Computed values

1. C$_{12}$H$_4$F$_4$Cl$_2$Se$_2$ in P-1: rVV10 (remark: doubtful: the cell isn't fully relaxed) orientationally averaged effective hole mass (harmonic average) 1.076 m_0, G$_{VRH}$ 7.66 GPa, Young's modulus (Voigt–Reuss–Hill average) 20.09 GPa, polycrystalline Poisson's ratio ν (Hill average) 0.311
2. Li$_2$SiSeO$_6$ in R3: DFT-LDA orientationally averaged effective hole mass (harmonic average) 2.672 m_0
3. C$_{22}$H$_{24}$S$_2$ in P-1: mBEEF (remark: doubtful: the result may owe much to the strain of another method's geometry) orientationally averaged effective hole mass (harmonic average) 4.381 m_0
4. Cs$_2$MnCl$_4$ in I4/mmm: HISS (remark: not the ground state) orientationally averaged effective hole mass (harmonic average) 0.625 m_0, G$_{VRH}$ 9.11 GPa, Young's modulus (Voigt–Reuss–Hill average) 23.73 GPa, elastic constant C$_{11}$ 37.82 GPa, elastic constant C$_{12}$ 10.77 GPa, elastic constant C$_{13}$ 11.76 GPa
5. AgH$_4$C$_2$N$_3$S$_2$ in P2$_1$/c: r2SCAN+D3(BJ) orientationally averaged effective hole mass (harmonic average) 1.290 m_0
6. K$_2$ScAlF$_4$Cl$_4$ in I4/mmm: SG4 orientationally averaged effective hole mass (harmonic average) 1.642 m_0
7. Li4SrCS in P-6m2: GGA-PBEsol (remark: doubtful: the gap is so narrow that the bands may be inverted) orientationally averaged effective hole mass (harmonic average) 0.708 m_0
8. MgLa$_2$ZrO$_6$ in R-3, +1.5% biaxial strain in the (0001) plane: GAM orientationally averaged effective hole mass (harmonic average) 1.196 m_0, E$_{strained}$ − E$_{unstrained}$ 4.937 meV atom⁻¹, average of the two in-plane principal stresses (tension taken as positive) 4.532 GPa
9. CsHgScCl$_6$ in P312: SCAN (remark: doubtful) orientationally averaged effective hole mass (harmonic average) 5.244 m_0
10. Mg2Zn2S3Te in R3m: TASK orientationally averaged effective hole mass (harmonic average) 0.468 m_0
11. GaAl5SbAs5 in Pmm2, +3% shear strain between [100] and [010]: rMS-RPBEl orientationally averaged effective hole mass (harmonic average) 0.256 m_0, E$_{strained}$ − E$_{unstrained}$ 2.060 meV atom⁻¹, shear component of the stress tensor 0.889 GPa
12. MgZnSe$_2$ in R3m, +0.8% biaxial strain in the (10-10) plane: GGA-PBEsol orientationally averaged effective hole mass (harmonic average) 0.340 m_0, E$_{strained}$ − E$_{unstrained}$ 0.860 meV atom⁻¹, average of the two in-plane principal stresses (tension taken as positive) 0.709 GPa
13. SiO2 in P21/c, -2.25% biaxial strain in the (100) plane: r²SCAN orientationally averaged effective hole mass (harmonic average) 2.617 m_0, E$_{strained}$ − E$_{unstrained}$ 1.906 meV atom⁻¹, average of the two in-plane principal stresses (tension taken as positive) -0.928 GPa
14. RbScTe$_2$ in P6$_3$/mmc: LDA (VWN) orientationally averaged effective hole mass (harmonic average) 0.311 m_0
15. SrCaPd$_2$O$_6$ in Amm2, -2.4% uniaxial strain along [010], other dimensions held: r²SCAN orientationally averaged effective hole mass (harmonic average) 2.108 m_0, E$_{strained}$ − E$_{unstrained}$ 7.533 meV atom⁻¹, applied uniaxial stress (σ > 0 for tension) -8.202 GPa
16. rhombohedral Lu$_6$MoO$_{12}$ in R-3: GGA-PBEsol (remark: doubtful) orientationally averaged effective hole mass (harmonic average) 2.009 m_0
17. Al$_6$N$_5$As in R3, -1% biaxial strain in the (0001) plane: GGA-PBEsol (remark: doubtful) orientationally averaged effective hole mass (harmonic average) 0.810 m_0
18. MgB$_2$GeO$_6$ in R-3, +1.5% shear strain between [1-100] and [0001]: TM orientationally averaged effective hole mass (harmonic average) 1.469 m_0, E$_{strained}$ − E$_{unstrained}$ 0.398 meV atom⁻¹, shear component of the stress tensor 1.191 GPa
19. CsSiS$_3$ in P-1: r²SCAN (remark: doubtful) orientationally averaged effective hole mass (harmonic average) 1.557 m_0
20. C4H12Sb10S8 in P-1, at 2 GPa: r2SCAN+rVV10 orientationally averaged effective hole mass (harmonic average) 1.000 m_0
21. TiSn$_3$S$_7$Se in R3m: r²SCAN (remark: doubtful) orientationally averaged effective hole mass (harmonic average) 0.953 m_0
22. PbHgSe$_2$ in Pmc2$_1$: GGA-PBEsol orientationally averaged effective hole mass (harmonic average) 0.528 m_0, median photon energy of the optical transitions 3.287 eV
23. CuPt-ordered Ga2PAs in R3m, at 1 GPa: r²SCAN orientationally averaged effective hole mass (harmonic average) 0.180 m_0
24. C$_{16}$H$_{22}$Br$_6$F$_2$N$_2$Sn in P-1: rVV10 (remark: doubtful: two programs disagree under rVV10) orientationally averaged effective hole mass (harmonic average) 2.787 m_0
25. Ga$_4$AlP$_2$As$_3$ in Imm2: AK13 orientationally averaged effective hole mass (harmonic average) 0.281 m_0
26. La$_3$AsS$_3$ in P2$_1$/m: r²SCAN (remark: doubtful) orientationally averaged effective hole mass (harmonic average) 0.777 m_0
27. Hg$_2$Zn$_5$S$_7$ in I-4m2, -3% biaxial strain in the (001) plane, other dimensions held: r²SCAN orientationally averaged effective hole mass (harmonic average) 0.439 m_0, E$_{strained}$ − E$_{unstrained}$ 19.49 meV atom⁻¹, average of the two in-plane principal stresses (tension taken as positive) -5.233 GPa
28. SnPb$_2$TeO$_4$Br$_2$ in Amm2: GGA-PBEsol orientationally averaged effective hole mass (harmonic average) 0.951 m_0
29. C$_{24}$H$_{56}$BiI$_9$N$_4$ in P-1, +1.5% uniaxial strain along [010]: HLE16 orientationally averaged effective hole mass (harmonic average) 4.452 m_0
30. C$_3$H$_6$N$_8$O$_6$ in P-1, at 2 GPa: rVV10 (remark: doubtful: the cell isn't fully relaxed) orientationally averaged effective hole mass (harmonic average) 3.888 m_0
31. γ-GaSe in R3m, +1.5% uniaxial strain along [11-20], other dimensions held: r2SCAN+D3(BJ) orientationally averaged effective hole mass (harmonic average) 0.307 m_0, E$_{strained}$ − E$_{unstrained}$ 1.570 meV atom⁻¹, applied uniaxial stress (σ > 0 for tension) 1.523 GPa [expt.: GaSe (phase not stated): hole mass = 0.5 m_e (density-of-states, approximate value, p-type, Hall constant)]
32. Sr$_2$AsF in R-3m: HSE (remark: doubtful) orientationally averaged effective hole mass (harmonic average) 0.658 m_0